## NaAg3ZrSe4 [P-43m, cubic]
r2SCAN meta-GGA results
volume: 28 Å³/atom